Simulation summary

1. P63/mmc MgMoN2(10-10) on Pnma CaSnO3(010): r2SCAN+rVV10 with HSE06 band edges valence-band offset (MgMoN$_{2}$ minus CaSnO$_{3}$) 4.33 eV, conduction-band offset (MgMoN$_{2}$ minus CaSnO$_{3}$) 1.40 eV
2. antifluorite K$_{2}$Te(110)/cubic MgAl$_{2}$O$_{4}$(110): r2SCAN+rVV10 with HSE06 band edges valence-band offset (K$_{2}$Te minus MgAl$_{2}$O$_{4}$) 1.98 eV, conduction-band offset (K$_{2}$Te minus MgAl$_{2}$O$_{4}$) -2.51 eV
3. orthorhombic InS(101)/tetragonal CuAlS$_{2}$(101), fit 2: r2SCAN+rVV10 with HSE06 band edges valence-band offset (InS minus CuAlS$_{2}$) 0.283 eV, conduction-band offset (InS minus CuAlS$_{2}$) -0.964 eV
4. B1 KF(100)/trigonal CaCd$_{2}$As$_{2}$(0001): r2SCAN+rVV10 with HSE06 band edges valence-band offset (KF minus CaCd$_{2}$As$_{2}$) -5.02 eV, conduction-band offset (KF minus CaCd$_{2}$As$_{2}$) 2.47 eV
5. rhombohedral CdCN$_{2}$(01$\bar{1}$2)/high-temperature hexagonal BaAl$_{2}$O$_{4}$(0001): r2SCAN+rVV10 with HSE06 band edges valence-band offset (CdCN$_{2}$ minus BaAl$_{2}$O$_{4}$) 1.77 eV, conduction-band offset (CdCN$_{2}$ minus BaAl$_{2}$O$_{4}$) -0.268 eV
6. tetragonal YPO$_{4}$(100)/trigonal La$_{2}$O$_{2}$Se(0001): r2SCAN+rVV10 with HSE06 band edges valence-band offset (YPO$_{4}$ minus La$_{2}$O$_{2}$Se) -2.95 eV, conduction-band offset (YPO$_{4}$ minus La$_{2}$O$_{2}$Se) 1.66 eV
7. trigonal AlPO$_{4}$(0001)/trigonal GaPO$_{4}$(0001): r2SCAN+rVV10 with HSE06 band edges valence-band offset (AlPO$_{4}$ minus GaPO$_{4}$) -0.00575 eV, conduction-band offset (AlPO$_{4}$ minus GaPO$_{4}$) 1.12 eV
8. orthorhombic AlGaN$_{2}$(110) [wurtzite (10-10)]/orthorhombic Ba$_{3}$P$_{4}$(010): r2SCAN+rVV10 with HSE06 band edges valence-band offset (AlGaN$_{2}$ minus Ba$_{3}$P$_{4}$) -1.34 eV, conduction-band offset (AlGaN$_{2}$ minus Ba$_{3}$P$_{4}$) 1.98 eV